Simulation summary

[r2SCAN+SOC] In3MnRb3Br8 [R-3m, #166]: orbital moments (spins along c, Mn) = 0.013 μB, orbital moments (spins along a, Mn) = 0.012 μB
[DFT (r2SCAN)] VNbBaO6 [P3, #143]: rms displacement along one axis at 298 K (Ba) = 0.108 Å, rms displacement along one axis at 298 K (Nb) = 0.081 Å, rms displacement along one axis at 298 K (V) = 0.084 Å, rms displacement along one axis at 298 K (O) = 0.106 Å
[r2SCAN+SOC] divanadium trioxide [P21/c, #14]: magnetic anisotropy constant = 0.29 MJ/m³, magnetic anisotropy energy = 0.050 meV per magnetic atom
[DFT (r2SCAN)] La2Rh3Ir2B4 [Fmmm]: quadrupole coupling size (Ir) = 366 MHz, highest NQR line (Ir) = 184 MHz
[DFT (r2SCAN)] sodalite-type C4A3, at 300 K: lattice thermal conductivity = 6.8 W/(m K), lattice thermal conductivity in 100 nm grains = 4.0 W/(m K), lattice thermal diffusivity = 3.5 mm²/s
[r2SCAN with HSE06 band edges] WYN3 [P21/m, #11], W_Y center: emission width at 300 K (hole capture at charge +2) = 0.48 eV
[DFT (r2SCAN)] PdMnAgO4 [Imma, #74]: Neel temperature = 67 K, mean field temperature = 172 K, Curie Weiss temperature = -156 K, magnon bandwidth = 26 meV, fastest magnon speed = 9.5 km/s, slowest magnon speed = 0.87 km/s
[r2SCAN+SOC] Ga2Ba3Sb4 [C2/m, #12], holes (remark: The undoped crystal's own electrons and holes change the coefficient by 10 μV/K or more up to 10²⁰ per cm³ at 300 K, up to 10²¹ at 600 K and up to 10²¹ at 900 K, and the second set's often at heavier doping and lower temperature too. Those values, of which some even have their sign reversed, hang on the overlap, and on giving electrons and holes the same relaxation time. r2SCAN can close a real gap. HSE06 gives these bands no gap): Seebeck coefficient at 300 K (doping 1e+18 per cm³) = -7 μV/K
[r2SCAN+SOC] PtPd3Ni3 [R-3, #148]: magnetic anisotropy constant = 1.56 MJ/m³, magnetic anisotropy energy = 0.30 meV per magnetic atom, magnetic anisotropy field = 7.9 T, magnetic hardness parameter = 2.81, bound on the energy product = 50 kJ/m³
[r2SCAN+rVV10 shifted to the HSE06 gap] Fe2SeS [P4mm]: refractive index at 589 nm (across c) = 3.71, refractive index at 589 nm (along c) = 2.52
[evGW0] wurtzite zinc monoxide [P63mc, #186], on the r2SCAN structure: calculated least direct gap = 3.51 eV [expt.: band gap 3.2 eV (bulk)]
[r2SCAN+rVV10] ReLa7Cl12 [R-3, #148]: energy above hull = 66 meV/atom, cohesive energy = 4.92 eV/atom, density = 4.00 g/cm³, formation energy with spin-orbit coupling = -2.243 eV/atom
[DFT (r2SCAN)] Pt6ScU [P4/mmm, #123]: field gradient's asymmetry (Sc) = 0.90
[HSE06+SOC] ZnPdPt2O6 [Cmmm], electrons: Seebeck coefficient at 300 K (doping 1e+18 per cm³) = -648 μV/K, Seebeck coefficient at 300 K (doping 1e+19 per cm³) = -450 μV/K, Seebeck coefficient at 300 K (doping 1e+20 per cm³) = -258 μV/K, Seebeck coefficient at 300 K (doping 1e+21 per cm³) = -113 μV/K
[DFT (r2SCAN)] Cu2Cd0.75Fe0.25GeSe4 [I-42m, #121], random alloy: net spin moment = 0.00 μB/atom
[DFT (r2SCAN)] NpZnLi2F8 [Cmmm, #65]: magnetisation = 0.24 T